First-principles data

Within DFT (r2SCAN), the (011) surface of YFe6Ga6 in Immm is found to have a γ$_{surf}$ of 1.9 J m-2.